an intermediate of the gas-phase ligand exchange Al(CH3CH(CH3)O)(CH3)2 + AlH3 → AlH(CH3CH(CH3)O)(CH3) + AlH2(CH3) (singlet, with both the old and the new bonds) was studied in ωB97X-D3(BJ), where its entropy relative to the separated reactants at 298 K and 1 bar equals -176.7 J/(mol K), its Al-Al bond length, additional bond between the reaction partners equals 2.57 Å, its Mayer bond order for the extra Al-Al bond linking the two reactants equals 0.29 and its net Hirshfeld charge on the first reactant moiety equals 0.07 e.